First-principles data

ZrSiSe (001) on top of Sr2GeSe4 (100) was studied in r2SCAN+rVV10 with HSE06 band edges (remark: this method failed a lab check: a barrier's change between two metals on one substrate), where its Schottky barrier height for electrons equals 2.01 eV and its Schottky barrier height for holes equals 0.626 eV.
SnSb2Te4 (0001) grown on Sb2S3 (100) was studied in r2SCAN+rVV10, where its separation work equals 0.224 J/m2, its minimum interfacial distance equals 3.61 angstrom and its interface dipole equals -0.0688 eV.
Within r2SCAN meta-GGA, Nb2Ni2Si3 (space group Cmcm) is found to have a ρ_calc of 6.78 g/cc, an energy relative to competing phases of 156 meV/atom, an E_coh per atom of 5.69 eV/atom and a DOS(EF) of 0.56 per eV per atom.
Within r2SCAN meta-GGA, the Fe3Cd/amorphous ZrO2 interface (remark: a learned potential made the glass) is found to have a work function of the separated electrode of 3.96 eV and a W_sep (unrelaxed) of 0.654 J/m2.
NaI (100) grown on CuPN2 (101) was studied in r2SCAN+rVV10, where its separation work equals 0.890 J/m2, its minimum interfacial distance equals 2.39 angstrom and its interface dipole equals -0.0124 eV.
Within r2SCAN+rVV10 with HSE06 band edges, a MgAl2S4/PtTeSe van der Waals heterostructure is found to have a conduction band offset Ec(MgAl2S4) − Ec(PtTeSe) of 1.54 eV.
DyNiSb (110) grown on KBr (100) was studied in r2SCAN+rVV10, where its separation work equals 0.520 J/m2, its minimum interfacial distance equals 2.60 angstrom and its interface dipole equals 1.94 eV.
NbSi2 (10-10) grown on KNbO3 (010) was studied in r2SCAN+rVV10 (remark: this method failed a lab check: work of separation), where its separation work equals 1.57 J/m2.
P63/mcm Zr5Al3C(10-10) on Cmc21 SrBi2Ta2O9(100) was studied in r2SCAN+rVV10 with HSE06 band edges (remark: this method failed a lab check: a barrier's change between two metals on one substrate), where its Schottky barrier height for electrons equals 1.05 eV and its Schottky barrier height for holes equals 2.69 eV.
Within r2SCAN+rVV10, Li (110) grown on CuAl (11-2) is found to have a separation work of 1.98 J/m2, a minimum interfacial distance of 2.51 angstrom and a work function difference (Li minus CuAl) of -1.22 eV.
RuO2 (110) grown on Ag2BaGeS4 (001) was studied in r2SCAN+rVV10, where its minimum interfacial distance equals 1.80 angstrom and its interface dipole equals 0.484 eV.
Within r2SCAN+rVV10, AlN (11-20) grown on SrO (100) is found to have a minimum interfacial distance of 1.96 angstrom.
Within r2SCAN with HSE06 band edges, In on Ga2AsSb(110) (remark: this method failed a lab check: a barrier's change between two contacts on one III–V crystal; this method failed a lab check: a barrier's change between two nitrides or other such compounds on Si or Ge) is found to have a Schottky barrier height for electrons of 0.332 eV and a Schottky barrier height for holes of 0.0798 eV.
a film of Na2Se (111) on Ge (111) was studied in r2SCAN+rVV10 with HSE06 band edges, where its valence band offset Ev(Na2Se) − Ev(Ge) equals -2.04 eV and its conduction band offset Ec(Na2Se) − Ec(Ge) equals 0.237 eV.
the Si0.09375Ge0.90625/Zn0.875Cd0.125S0.5Se0.3125Te0.1875 heterojunction, pseudomorphic on GaAs(110) was studied in HSE06+SOC, where its valence band offset Ev(Si0.09375Ge0.90625) − Ev(Zn0.875Cd0.125S0.5Se0.3125Te0.1875) equals 1.45 eV, its calculated energy gap of Si0.09375Ge0.90625 equals 0.745 eV and its calculated energy gap of Zn0.875Cd0.125S0.5Se0.3125Te0.1875 equals 2.18 eV.
CaTaB4 (space group P6/mmm) was studied in r2SCAN meta-GGA, where its net spin moment equals 0.00 μB/atom.
P-3m1 ThCu2P2(0001) on P63/mmc MoTe2(0001) was studied in r2SCAN+rVV10, where its separation work equals 0.492 J/m2, its minimum interfacial distance equals 3.01 angstrom and its interface dipole equals 0.357 eV.
Within r2SCAN+rVV10 with HSE06 band edges, a film of MgO (100) on tetragonal PbTiO3 (210) is found to have a valence band offset Ev(MgO) − Ev(PbTiO3) of -1.25 eV and a conduction band offset Ec(MgO) − Ec(PbTiO3) of 2.59 eV.
Within r2SCAN meta-GGA, LiCo3Ga4 (space group Pmmm) is found to have a net spin moment of 0.00 μB/atom.
Within r2SCAN+rVV10, GdTaO4 (010) grown on PrBr3 (10-10) is found to have a separation work of 0.291 J/m2, a minimum interfacial distance of 2.50 angstrom and an interface dipole of -0.521 eV.
Within r2SCAN meta-GGA, the MnFeGa(210) surface (space group Pnma) is found to have a vacuum work function of 4.52 eV.
Within r2SCAN+rVV10 with HSE06 band edges, ScSb (100) on top of hexagonal CuAlO2 (10-10) (remark: this method failed a lab check: a barrier's change between two metals on one substrate) is found to have a Schottky barrier height for electrons of 0.960 eV and a Schottky barrier height for holes of 2.54 eV.
In(101) on Li3PO4(110) (lithiophosphate structure) was studied in r2SCAN+rVV10, where its equilibrium interface separation deq equals 2.70 angstrom.
cubic C (110) grown on tetragonal ZrO2 (101), fit 2 was studied in r2SCAN+rVV10, where its minimum interfacial distance equals 1.42 angstrom.
a film of SnO (001) on InP (100) was studied in r2SCAN+rVV10 with HSE06 band edges, where its valence band offset Ev(SnO) − Ev(InP) equals 0.711 eV and its conduction band offset Ec(SnO) − Ec(InP) equals -0.429 eV.
Within r2SCAN+rVV10 with HSE06 band edges, Pm-3m KMgF3(100) on Fd-3m Ge(100), fit 4 is found to have a valence band offset Ev(KMgF3) − Ev(Ge) of -5.51 eV and a conduction band offset Ec(KMgF3) − Ec(Ge) of 3.62 eV.
P3121 BiPO4(0001) on P-3m1 La2O3(0001) was studied in r2SCAN+rVV10, where its separation work equals 1.43 J/m2, its minimum interfacial distance equals 2.11 angstrom and its interface dipole equals 1.38 eV.
P42/nmc Zn3P2(001) on P63/mmc YSF(10-10), fit 2 was studied in r2SCAN+rVV10, where its separation work equals 0.397 J/m2, its minimum interfacial distance equals 2.35 angstrom and its interface dipole equals -1.29 eV.
the Al0.0625Ga0.9375As/MgS heterojunction, pseudomorphic on MgS(110) was studied in HSE06+SOC (remark: this method failed a lab check: barrier for electrons), where its conduction band offset Ec(MgS) − Ec(Al0.0625Ga0.9375As) equals 0.447 eV.
RuAl2 (001) grown on BaO2H2 (10-1) was studied in r2SCAN+rVV10, where its separation work equals 1.24 J/m2, its minimum interfacial distance equals 1.64 angstrom and its interface dipole equals 3.12 eV.
Within r2SCAN+rVV10 with HSE06 band edges, MgAg (110) on top of KSmS2 (10-14), fit 2 (remark: this method failed a lab check: a barrier's change between two metals on one substrate; 4f levels left out) is found to have a Schottky barrier height for electrons of 0.426 eV and a Schottky barrier height for holes of 2.66 eV.
P42/mnm MoO2(101) on P41212 TeO2(100) was studied in r2SCAN+rVV10, where its minimum interfacial distance equals 1.70 angstrom and its interface dipole equals -0.287 eV.